At the PET-MAD-S 1.6 (machine-learned potential) level, Cs3H2F [Immm] shows a bulk modulus of 12 GPa.